[HISS] a Si dangling bond (backed by two Ge and one O) near the interface of HfO2/SiO2 on Si0.75Ge0.25(001) strained to Si, 0.4 Å into the Si0.75Ge0.25 from interface 4, the lower (001) face of Si0.75Ge0.25 against SiO2, total charge +1, reaction: Si-H + H on an anion → bare Si + H2 (remark: one path at one site in one model; the reactants have a lower arrangement; the same calculation in HSE06 missed its lab check): relative IS energy (reference: neutral dangling bond alone + H2 gas + hole at E_v of Si0.75Ge0.25) = -0.58 eV
[HSE06] Si dangling bond (three Si back-bonds) near the interface of SiO2 on Si0.75Ge0.25(001) coherently strained to Si, 0.8 Å into the Si0.75Ge0.25 from interface 2, total charge +1, reaction: Si-H + H in a bond of the channel → bare Si + H2 (remark: one path at one site in one model; the H2 is bound to the site; the reactants have a lower arrangement; this method missed its lab check): relative IS energy (reference: neutral dangling bond alone + H2 gas + hole at E_v of Si0.75Ge0.25) = -0.12 eV